Calculated properties

- CuY3SiSe7 (P63, No. 173), neutral lithium interstitial defect, 24-atom cell: vdW-DF-cx (remark: doubtful) total spin magnetic moment of the cell 0.372 Bohr magnetons, maximum local spin moment 0.083 Bohr magnetons
- Al3GaSc2N6 (P3m1, No. 156), neutral scandium-site vacancy (site 1 of 2), 48-atom cell: r²SCAN (remark: doubtful: the moment doesn't fit the electron count, so bands are partly filled on this k-mesh) total spin magnetic moment of the cell 2.306 Bohr magnetons, maximum local spin moment 0.275 Bohr magnetons
- Pb3Hf2SnO9 (P3m1), neutral Hf vacancy (site 1 of 2), 30-atom cell: TPSS (remark: doubtful: the moment doesn't fit the electron count, so bands are partly filled on this k-mesh) total spin magnetic moment of the cell 2.864 Bohr magnetons, maximum local spin moment 0.820 Bohr magnetons
- Ni2Sc2O7 (Fd-3m, No. 227), cobalt atom occupying a nickel lattice site, 1 in 8: GGA-PBEsol total spin magnetic moment of the cell 1 Bohr magnetons, maximum local spin moment 0.759 Bohr magnetons